At the PBE level, EuAu<sub>2</sub>Al<sub>2</sub> (I4/mmm, tetragonal) shows a net magnetic moment of 0.00 μB/atom.

According to r²SCAN, Gd2BeSi2 (P4/mbm) has a net magnetic moment of 0.00 μB/atom.

According to PBE, B3CuNi6 (No. 186) has a net magnetic moment of 0.00 μB/atom.

According to PBE, BaLaCuTe3 (Cmcm) has a net magnetic moment of 0.00 μB/atom.

According to r²SCAN, KBaRuO<sub>4</sub> (C2/m, monoclinic) has a net magnetic moment of 0.00 μB/atom.

At the r²SCAN level, Co<sub>2</sub>RhPt<sub>2</sub> (I4mm, tetragonal) shows a net magnetic moment of 1.18 μB/atom.

At the r2SCAN+U level, AgCr(SO<sub>4</sub>)<sub>2</sub> (C2/m, monoclinic) shows a net magnetic moment of 0.00 μB/atom.

At the r2SCAN+U level, Cs<sub>2</sub>CoO<sub>3</sub> (P2<sub>1</sub>/m, monoclinic) shows a net magnetic moment of 0.00 μB/atom.